Si(100)(2×1)-Cl, one Cl atop each dimer atom, etch step (*Ge)(*Si)(*SiCl)SiCl → the surface without it + SiCl2(g) (SiCl2 leaving, with its neighbour's Cl; Ge in place of one of the site's Si neighbours), lateral cell area of 1.18 nm²
functional: RPBE//r2SCAN+rVV10
remark: r2SCAN+rVV10 missed its lab check on barriers; for the first to leave a perfect terrace
E_act: 4.19 eV
reverse reaction barrier with the products still adsorbed: -0.01 eV
overall barrier including desorption (largest rise from any state to a later one): 4.21 eV